Calculated properties

r²SCAN run on BaNiRh2 (space group R-3m) finished: shortest Ni–Rh distance = 2.51 Å, shortest Ba–Rh distance = 3.00 Å
r²SCAN run on Rb4PaNp3O12 (space group C2/m) finished: shortest Np–O distance = 2.03 Å, shortest Pa–O distance = 2.07 Å, shortest Rb–O distance = 3.05 Å
r²SCAN run on Hf4ZrCu (space group P4/mmm) finished: shortest Hf–Cu distance = 2.83 Å, Hf–Hf nearest-neighbor distance = 3.09 Å, Zr–Zr nearest-neighbor distance = 3.15 Å
r2SCAN+rVV10 run on K2GeTe4 (space group P21/c) finished: shortest Ge–Te distance = 2.51 Å, shortest K–Te distance = 3.56 Å
r²SCAN run on CaAg2Zn2 (space group I4/mmm) finished: shortest Ag–Zn distance = 2.54 Å, shortest Ca–Zn distance = 3.23 Å
r2SCAN+rVV10 run on C8H12S2 (space group Cmce) finished: shortest C–H distance = 1.09 Å, shortest C–S distance = 1.82 Å
r²SCAN run on SrLa4Mg5 (space group P4/mmm) finished: shortest La–Mg distance = 3.44 Å, shortest Sr–Mg distance = 3.62 Å
r2SCAN+rVV10 run on Sr2AgAs (space group Amm2) finished: shortest Ag–As distance = 2.90 Å, shortest Sr–As distance = 3.22 Å, shortest Sr–Ag distance = 3.24 Å
r2SCAN+rVV10 run on Rb2NbCl6 (space group Fm-3m) finished: shortest Nb–Cl distance = 2.42 Å, shortest Rb–Cl distance = 3.52 Å
r²SCAN run on Hf2Co2Pt (space group P4/mbm) finished: Co–Co nearest-neighbor distance = 2.31 Å, shortest Hf–Co distance = 2.54 Å, shortest Co–Pt distance = 2.73 Å
r²SCAN run on Ag3Al4 (space group R-3m) finished: shortest Ag–Al distance = 2.73 Å
r²SCAN run on TiTaC (space group C2/m) finished: shortest Ti–C distance = 2.12 Å, shortest Ta–C distance = 2.16 Å
r²SCAN run on Na2Ca3Al2F14 (space group I213) finished: shortest Al–F distance = 1.79 Å, shortest Na–F distance = 2.19 Å, shortest Ca–F distance = 2.31 Å
r2SCAN+rVV10 run on TlSe-type TlInS2 finished: shortest In–S distance = 2.50 Å, Tl–Tl nearest-neighbor distance = 3.33 Å
r²SCAN run on Ti2IrPdCu2In2 (space group P-4m2) finished: shortest Ti–Cu distance = 2.67 Å, shortest Ti–Ir distance = 2.67 Å, shortest Cu–In distance = 2.70 Å, shortest Pd–In distance = 2.70 Å
r²SCAN run on La2Ni3P4 (space group P-4m2) finished: shortest Ni–P distance = 2.30 Å, shortest La–Ni distance = 2.95 Å
r2SCAN+rVV10 run on NaGdBr4 (space group P-1) finished: shortest Gd–Br distance = 2.76 Å, shortest Na–Br distance = 2.91 Å
r²SCAN run on Li4ThU3Se8 (space group R-3m) finished: shortest Li–Se distance = 2.85 Å, shortest Th–Se distance = 2.94 Å, shortest U–Se distance = 2.94 Å
r2SCAN+rVV10 run on Sr8BiSb5 (space group I-4) finished: shortest Sr–Sb distance = 3.32 Å, shortest Sr–Bi distance = 3.38 Å
r²SCAN run on K3PH6 (space group Cmc21) finished: H–H nearest-neighbor distance = 0.75 Å, shortest P–H distance = 1.42 Å, shortest K–H distance = 2.67 Å
r²SCAN run on TiCuZn (space group P-62m) finished: shortest Cu–Zn distance = 2.48 Å, shortest Ti–Cu distance = 2.63 Å
r²SCAN run on FeZn7 (space group Fm-3m) finished: shortest Fe–Zn distance = 2.68 Å, Zn–Zn nearest-neighbor distance = 2.68 Å
r²SCAN run on AgTaMoO6 (space group P-31c) finished: shortest Mo–O distance = 1.92 Å, shortest Ta–O distance = 1.99 Å, shortest Ag–O distance = 2.43 Å
r2SCAN+rVV10 run on C14H8Cl2N4O2 (space group C2/m) finished: shortest C–H distance = 1.08 Å, shortest C–N distance = 1.32 Å, shortest C–O distance = 1.34 Å, C–C nearest-neighbor distance = 1.38 Å, shortest C–Cl distance = 1.73 Å
r²SCAN run on Ni8GaAs2 (space group C2/m) finished: shortest Ni–As distance = 2.27 Å, shortest Ni–Ga distance = 2.45 Å
r2SCAN+rVV10 run on CrMo2Se4S2 (space group Pc) finished: shortest Cr–S distance = 2.36 Å, shortest Mo–Se distance = 2.52 Å
r²SCAN run on Sc2Zr2CBi2 (space group I4/mmm) finished: shortest Zr–C distance = 2.26 Å, shortest Sc–C distance = 2.29 Å, shortest Sc–Bi distance = 3.07 Å
r2SCAN+rVV10 run on RbK4AuP2 (space group P63/mmc) finished: shortest Au–P distance = 2.39 Å, shortest K–P distance = 3.17 Å, shortest Rb–Au distance = 3.27 Å
r²SCAN run on LaZn3Si (space group I4mm) finished: shortest Zn–Si distance = 2.45 Å, Zn–Zn nearest-neighbor distance = 2.53 Å, shortest La–Si distance = 3.19 Å
r2SCAN+U+rVV10 run on Cs3NiCl7 (space group P4/mbm) finished: shortest Ni–Cl distance = 2.23 Å, shortest Cs–Cl distance = 3.41 Å
r²SCAN run on Pd2InSi (space group Pmmn) finished: shortest Pd–Si distance = 2.40 Å, shortest Pd–In distance = 2.84 Å
r²SCAN run on SrPdP (space group Pmc21) finished: shortest Pd–P distance = 2.30 Å, shortest Sr–P distance = 3.13 Å, shortest Sr–Pd distance = 3.15 Å